Formula  Space group  System  Theory  Intraband plasma energy ħω_p [eV]
Ta7Mo  P4/mmm  -  r2SCAN+rVV10, from the optical spectrum  7.71
Hf3TiC4  Pm-3m  -  r2SCAN, from the optical spectrum  3.51
samarium bismuth oxide (Sm₆BiO₁₂)  R3̄, #148  -  r2SCAN+rVV10, from the optical spectrum  0.75
Cr3TiN4  Pm-3m  -  r2SCAN, from the optical spectrum  4.39
LaPdSn intermetallic  Pnma, #62  wavelength: 800, thickness: 10  PBEsol, from the optical spectrum  2.80
zirconium tin boride (Zr₅Sn₃B)  P6₃/mcm, #193  -  r2SCAN, from the optical spectrum  2.71
CaMgBi intermetallic  P4/nmm, #129  -  r2SCAN+rVV10, from the optical spectrum  3.34
Nb3B4  Immm  -  r2SCAN, from the optical spectrum  5.84
TaRu₃ intermetallic  P6̄m2, #187  -  r2SCAN, from the optical spectrum  6.19
platinum silicide (Pt₄Si)  P4/nmm, #129  -  r2SCAN+rVV10, from the optical spectrum  5.54
MgPd₆Ga intermetallic  Cmmm, #65  -  r2SCAN, from the optical spectrum  4.55
trititanium aluminide  P6₃/mmc, #194  -  r2SCAN, from the optical spectrum  2.23
praseodymium scandium germanide (PrScGe)  I4/mmm, #139  -  r2SCAN, from the optical spectrum  2.18
Sn₅SbTe₄  R3̄m, #166  -  r2SCAN+rVV10, from the optical spectrum  3.65
Mg₂Pd intermetallic  Fd3̄m, #227  -  r2SCAN, from the optical spectrum  4.45
bismuth-II  -  -  r2SCAN, from the optical spectrum  9.02
titanium germanide (Ti₂Ge)  P6̄2m, #189  -  r2SCAN+rVV10, from the optical spectrum  2.67
HfCoGa5  P4/mmm  -  r2SCAN, from the optical spectrum  5.30
yttrium cobalt phosphide (Y₅Co₁₉P₁₂)  P6̄2m, #189  -  r2SCAN, from the optical spectrum  1.35
Sc4ZrN4  I4/m  wavelength: 555, thickness: 200  PBEsol, from the optical spectrum  3.44
Mn₃Al₅ intermetallic  P4/mmm, #123  -  r2SCAN, from the optical spectrum  3.62
SrHf3N4  P63/mmc  -  r2SCAN, from the optical spectrum  4.70
Sc2AsTe  R-3m  -  r2SCAN+rVV10, from the optical spectrum  3.81
TiVGeC  P-3m1  -  r2SCAN, from the optical spectrum  4.00